compound, system, method, remark, result
c-CH2CH2CH2CH2CH2/Pt(111), -, rev-vdW-DF2, -, ZPE change on adsorption -0.07 eV; q_Bader(ads) 0.09 e; ΔΦ upon adsorption (1 adsorbate per 1.29 nm²) -0.57 eV; highest adsorbate normal-mode frequency (harmonic approximation) 2998 1/cm
EtCpH on Ir(100), EtCpH: 1-ethylcyclopentadiene, rev-vdW-DF2, -, ZPE change on adsorption -0.01 eV; q_Bader(ads) -0.17 e; ΔΦ upon adsorption (1 adsorbate per 1.19 nm²) -0.86 eV; highest adsorbate normal-mode frequency (harmonic approximation) 3012 1/cm
surface-bound Al(C2H5)Cl2 on aluminum-terminated Ni2Al3(10-11), -, rev-vdW-DF2, -, ZPE change on adsorption 0.01 eV; q_Bader(ads) -1.24 e; ΔΦ upon adsorption (1 adsorbate per 1.21 nm²) 0.27 eV; highest adsorbate normal-mode frequency (harmonic approximation) 2982 1/cm
AlH3(N(CH3)3) adsorbed on Al/Ru-terminated RuAl(110), -, rev-vdW-DF2, -, ZPE change on adsorption 0.02 eV; q_Bader(ads) 0.52 e; ΔΦ upon adsorption (1 adsorbate per 1.01 nm²) -1.29 eV; highest adsorbate normal-mode frequency (harmonic approximation) 3045 1/cm
HfF3* on Hf/N-terminated HfN(100), -, rev-vdW-DF2, -, ZPE change on adsorption 0.04 eV; q_Bader(ads) -0.62 e; ΔΦ upon adsorption (1 adsorbate per 1.03 nm²) 1.48 eV; highest adsorbate normal-mode frequency (harmonic approximation) 592 1/cm
CH3Cl adsorbed on tetragonal MoSi2(110) with mixed Mo/Si termination, -, rev-vdW-DF2, -, ZPE change on adsorption 0.03 eV; q_Bader(ads) -0.02 e; ΔΦ upon adsorption (1 adsorbate per 1.25 nm²) -0.55 eV; highest adsorbate normal-mode frequency (harmonic approximation) 3087 1/cm
surface-bound CH3C(CH3)NH on aluminum-terminated NiAl(100), -, rev-vdW-DF2, -, ZPE change on adsorption 0.01 eV; q_Bader(ads) -1.60 e; ΔΦ upon adsorption (1 adsorbate per 1.0 nm²) -0.50 eV; highest adsorbate normal-mode frequency (harmonic approximation) 3252 1/cm
SiF2 adsorbed on Si-terminated ZrSi2(021) (c < a < b), -, rev-vdW-DF2, -, ZPE change on adsorption 0.06 eV; q_Bader(ads) -0.16 e; ΔΦ upon adsorption (1 adsorbate per 0.92 nm²) 0.31 eV; highest adsorbate normal-mode frequency (harmonic approximation) 830 1/cm
SiH3N(C(CH3)(NCH(CH3)2))(CH(CH3)2) adsorbed on Ni/Si-terminated NiSi(010) (axes b < a < c), -, rev-vdW-DF2, "a lower, chelated state may have been missed", ZPE change on adsorption -0.02 eV; q_Bader(ads) -1.13 e; ΔΦ upon adsorption (1 adsorbate per 1.73 nm²) -0.76 eV; highest adsorbate normal-mode frequency (harmonic approximation) 3033 1/cm
Rh(100) with adsorbed CHCCHO, -, rev-vdW-DF2, -, ZPE change on adsorption 0.05 eV; q_Bader(ads) -0.74 e; ΔΦ upon adsorption (1 adsorbate per 1.16 nm²) -0.29 eV; highest adsorbate normal-mode frequency (harmonic approximation) 2988 1/cm
AlH3 adsorbed on θ-CuAl2(101) (Al/Cu-terminated), -, rev-vdW-DF2, -, ZPE change on adsorption 0.08 eV; q_Bader(ads) -0.39 e; ΔΦ upon adsorption (1 adsorbate per 1.41 nm²) 0.10 eV; highest adsorbate normal-mode frequency (harmonic approximation) 1859 1/cm